First-principles data

crystal	space group	system	functional	remark	result
an adlayer of Al(CH3) on Al-terminated Al3Ti(110)	-	1.4 nm² cell	rev-vdW-DF2	not checked against measurements; at best metastable in rev-vdW-DF2	mean formation energy per adsorbate at 12.1 per nm², against Al(s), CH₄(g) and H₂(g) 0.72 eV; mean formation energy per adsorbate at 12.9 per nm², against Al(s), CH₄(g) and H₂(g) 0.83 eV
elementary step SiBr₂I₂* → SiBrI₂* + Br* on Si-terminated MoSi₂(101̄1) (hexagonal phase)	-	-	optB88-vdW//rev-vdW-DF2	the same calculation in rev-vdW-DF2 missed its lab check; the surface itself rearranges	forward barrier E_a,fwd, referenced to the adsorbed reactant 0.45 eV; transition-state level on the energy profile, with the gas-phase reactant as zero -0.36 eV
monoclinic (P21/c) HfO2 with Ba on 9.38% of the cation sites and compensating vacancies on 4.69% of the O sites	-	stress-free, one quasi-random Hf29Ba3O61 cell	r2SCAN+rVV10	-	mean q_B(Ba) 1.54 e; mean q_B(Hf) 2.71 e; mean q_B(O) -1.36 e
a-InGaO (In:Ga = 1:2)	-	O atom (neighbours In at 2.15 Å (which has 6 O), In at 2.17 Å (6 O), In at 2.18 Å (5 O); 3.96 Å from the defect) at an O vacancy holding one H (charge 0; as H on metal; the missing O was bonded to 2 In and 1 Ga; nearest metals Ga at 1.6 Å, In at 2.2 Å, In at 2.7 Å, Ga at 3.1 Å and Ga at 3.4 Å)	HSE06 on r2SCAN geometries	a learned potential made the glass; this form is never the stable one in HSE06	s-orbital spin population in the atom's PAW sphere 0.012 electrons; p component of the local spin magnetization in the PAW sphere 0.055 electrons
non-crystalline InGaZnO₄	-	O atom (bonded to 1 In and 2 Ga; 3.81 Å from the defect) at an O vacancy holding two H (charge 0; as one H on metal and a hydroxyl; the missing O was bonded to 3 In; nearest metals In at 2.0 Å, In at 2.1 Å, In at 2.3 Å, Zn at 3.0 Å and Zn at 3.2 Å)	HSE06 on r2SCAN geometries	such values missed their lab check; a learned potential made the glass; it may ionize in a larger cell; includes a lasting rearrangement of the glass	NQCC C_Q for ¹⁷O 5.99 MHz
La-substituted wurtzite Al₀.₆₇Sc₀.₃₃N (8.33% cation-site substitution)	-	ε = -1% (biaxial), (0001) film, Al₂₈Sc₁₆La₄N₄₈ SQS supercell, collective wurtzite-to-wurtzite inversion via the layered-hexagonal geometry	PBEsol	not checked against measurements	energy barrier for polarization reversal 318.9 meV per formula unit; E_reversed − E_initial (dopants fixed in place) 11.1 meV per formula unit; ½ΔP on switching, c-axis component 108.9 μC cm⁻²
Li-Ti co-doped wurtzite GaN with 12.5% Li and 25% Ti on the cation sites	-	σ = 0, monodomain, single SQS configuration, Ga₃₀Ti₁₂Li₆N₄₈	PBEsol	the same calculation in r2SCAN+rVV10 missed its lab check	d31 -3.5 pm/V; d15 -2.1 pm/V
tetragonal iridium dioxide (IrO₂)	P4₂/mnm, no. 136	interstitial H (Hᵢ) diffusion, at the top of the highest barrier on the 3D diffusion pathway, 1 O neighboring H	r2SCAN	-	d_min(H-O) 1.03 angstrom; separation of the hydrogen atom from the closest ideal H-neighboring oxygen lattice site 1.00 angstrom; site-to-site distance d for the H jump 2.53 angstrom
CF₃COOH on NH-terminated TiN(111), with 1 ML NH in the next-layer N sites	-	non-dissociative adsorption, θ = 1.08 nm⁻²	rev-vdW-DF2	not checked against measurements; an idealized termination	adsorption energy E_ads (negative = exothermic) -0.60 eV
amorphous In-Ga-Zn-O (In:Ga:Zn = 4:1:1)	-	O atom (bonded to 3 In and 1 Ga at 1.98 to 2.32 Å), pristine structure from quench run 4	LAK on r2SCAN geometries	such values missed their lab check; a learned potential made the glass	NQCC C_Q for ¹⁷O 2.06 MHz
C diffusion in bulk hcp Ru	-	-	RPBE	the same calculation in r2SCAN missed its lab check	activation enthalpy of diffusion, including any defect formation enthalpy 1.39 eV
two-atom system of uncharged B and Cd in free space	-	lowest electronic state found, positive when Cd carries the partial positive charge	scalar-relativistic r2SCAN	-	dipole moment at a separation of 1.5 Å 1.89 D; dipole moment at a separation of 1.6 Å 2.14 D; dipole moment at a separation of 1.8 Å 1.52 D; dipole moment at a separation of 2 Å 1.62 D; dipole moment at a separation of 2.2 Å 1.72 D